First-principles data

compound	case	method	remark	result
InP (F-43m) with Ga on 3.12% of the In sites (6.1×10²⁰ cm⁻³)	periodic array of neutral dopants, at the undoped r2SCAN+rVV10 lattice	r²SCAN	not checked against measurements	direction-averaged linear strain of the lattice at zero stress -0.240 %; linear lattice strain per unit dopant concentration -3.91 Å^3; theoretical change in E_g due only to the lattice strain from the dopants 0.042 eV
Mg-doped InAlP₂ (P-4m2, 1.4×10²¹ cm⁻³, 12.5% of Al sites substituted)	atomically ordered alloy, neutral dopants on a regular lattice, r2SCAN cell of the dopant-free crystal	r²SCAN	not checked against measurements	direction-averaged linear strain of the lattice at zero stress 0.366 %; relative change in lattice parameter c on relaxing the cell 0.254 %; strain normal to the c axis if the cell were allowed to relax 0.422 %; linear lattice strain per unit dopant concentration 2.69 Å^3; theoretical change in E_g due only to the lattice strain from the dopants 0.025 eV